At the r²SCAN-L level, Ag6SnSb in P-6m2 shows a volume of 20 Å³/atom.